According to GW (G0W0@PBE), B1 LiCl ((001) plane strained biaxially by +2%) has a theoretical min. direct gap of 8.949 eV. Measurements on unstrained LiCl (rock salt, Fm-3m) find a band gap of 9.4 eV (mostly low-temperature values).
At the PBE+D3(BJ) level, Mo2SSe3 in No. 187 shows an energy per atom referenced to the P3m1 atomic arrangement of 2.653 meV per atom.
According to PBE, Mn3Se2 in No. 99 has a magnetic moment of 1.2 μB per atom.
At the SevenNet-l3i5 (machine-learned potential) level, Hf3ZrO8 in P-1 shows a Hill-averaged shear modulus GH of 40.78 GPa, an aggregate Young's modulus Y (VRH) of 113.3 GPa, a frequency of the highest optical mode at Γ in the computed cell of 697.1 1/cm, an energy per atom referenced to the Pmm2 atomic arrangement of -0.595 meV per atom, a Poisson's ratio νH in the Hill approximation of 0.389 and a longitudinal acoustic velocity (polycrystalline average) of 4.943 km/s.